Q: What does r2SCAN+U give for RbK2PuI6 (R3)?
A: The energy above hull is 25 meV/atom and the density is 3.83 g/cm³.